* rhombohedral Ca$_4$H$_3$I$_2$P (space group R$\bar{3}$m, rhombohedral): r2SCAN volume per atom 22.0 Å³/atom
* rhombohedral Bi$_2$S$_4$Sn (space group R$\bar{3}$m, rhombohedral): r2SCAN+rVV10 formation enthalpy -0.42 eV/atom
* hexagonal MgP$_4$Rh$_6$ (space group P$\bar{6}$m2, hexagonal): PBE formation enthalpy -0.75 eV/atom
* cubic CuF$_6$GaRb$_2$ (space group Fm$\bar{3}$m, cubic): HSE06 calculated smallest direct gap 3.01 eV, density 4.65 g/cm3, signed distance to the hull of all other phases (positive above) 55 meV atom⁻¹
* monoclinic YBO$_3$ (yttrium orthoborate) (space group C2/c, monoclinic): a learned potential, harmonic, on a structure that the potential relaxed and DFT didn't MLIP-predicted lowest ω$_{opt}$(Γ) (< 0 if imaginary) 123 cm-1, ML-potential frequency of the top Gamma-point phonon excluding the LO shift 1225 cm-1, MLIP-predicted frequency of the softest cell-doubling mode (negative for an unstable mode) 90 cm-1, wavenumber of the largest imaginary mode from a machine-learned force field (written as negative, 0 if absent) 0 cm-1, highest phonon frequency from a machine-learned interatomic potential 1239 cm-1, average vibrational frequency calculated with a machine-learned force field 527 cm-1
* LiMgPdZn (space group F-43m): r2SCAN phonon-limited resistivity at 300 K along the most conductive direction (r2SCAN) 6.60 micro-ohm cm, resistivity anisotropy ρ$_{max}$/ρ$_{min}$ (r2SCAN) 1, ρ$_{ph}$(77 K) from Ziman's formula with r2SCAN 1.13 micro-ohm cm, r2SCAN relative temperature coefficient of the electron-phonon resistivity, d(ln ρ)/dT, at 300 K 0.37 % per K, Drude relaxation time at 300 K (r2SCAN) 12.2 fs, plasma energy ħω_p (r2SCAN) 7.79 eV
* tetragonal FeLaO$_4$ (space group I4$_1$/amd, tetragonal): r2SCAN+U (remark: the magnetic order is undecided) maximum magnetic moment on an individual atom 2.38 Bohr magnetons, volume magnetization μ$_{0M}$ 0.39 T, energetic preference for ferromagnetism over the lowest-lying alternative ordering 0.0 meV per magnetic atom
* monoclinic Er$_4$HgPb$_4$S$_{11}$ (space group C2/m, monoclinic): PBEsol (remark: 4f levels left out) calculated smallest direct gap 1.68 eV